The (110) surface of Ir3ZnGa2 (P4/mmm) (4.3 Å film) was studied in DFT-PBEsol, where its surface energy equals 2.06 J m-2.
Fe₂La₃N₃P₂(100) (I4/mmm) (5.6-Å-thick slab) was studied in DFT-PBEsol (remark: doubtful: the cells may differ in a second way, such as a distortion that only some of them made, so their differences needn't come from the stated change), where its surface energy equals 1.93 J m-2.
The (010) surface of Ga3NPAs (Imm2) (7.4 Å film) was studied in DFT-PBEsol, where its surface energy equals 0.70 J m-2.
Within PET-MAD-S 1.6 (machine-learned potential), PdKCsH₄(100) (I-4m2) (12.1-Å-thick slab) is found to have a surface energy of 0.17 J m-2.
Within DFT-r2SCAN, Al₂Ni₂Co(0001) (R-3m) (9.7-Å-thick slab) is found to have a surface energy of 1.87 J m-2.
Within r2SCAN+rVV10, SnVS₄(110) (Imma) (9.8-Å-thick slab) (remark: doubtful: it includes the strain energy of another functional's geometry) is found to have a surface energy of 0.36 J m-2.
Within DFT-PBEsol, Cu₃Ag₂Pt(11-20) (R3m) (6.8-Å-thick slab) is found to have a surface energy of 1.57 J m-2.
Pd₃Co₂(10-11) (R-3m) (4.6-Å-thick slab) was studied in DFT-PBEsol, where its surface energy equals 2.08 J m-2.
Within DFT-PBEsol, Zn₂Fe(001) (I4₁/amd) (5.4-Å-thick slab) is found to have a surface energy of 2.01 J m-2.
Fe₅Ta₄Sc(101) (P4/mmm) (8.9-Å-thick slab) was studied in DFT-HSE06 (remark: doubtful: it includes the strain energy of another functional's geometry), where its surface energy equals 2.57 J m-2.
RuTaPb₂O₆(11-20) (R-3) (8.5-Å-thick slab) was studied in DFT-PBEsol, where its surface energy equals 1.23 J m-2.
The (100) surface of Ba2Y2Ge2O (I4/mmm) (7.0 Å film) was studied in DFT-PBEsol, where its surface energy equals 1.03 J m-2.
Au₃Pt(11-20) (P-6m2) (4.2-Å-thick slab) was studied in DFT-r2SCAN, where its surface energy equals 1.35 J m-2.
Within MS1, AuZr₂Ge₂(100) (P4/mbm) (3.4-Å-thick slab) (remark: doubtful: it includes the strain energy of another functional's geometry) is found to have a surface energy of 1.52 J m-2.
SnAu₅Y₆(010) (Cmmm) (7.6-Å-thick slab) was studied in PET-OMat-S (machine-learned potential), where its surface energy equals 0.90 J m-2.
Within DFT-HSE06, NiRbBr₃(10-10) (P6₃/mmc) (12.5-Å-thick slab) (remark: not the ground state) is found to have a surface energy of 0.08 J m-2.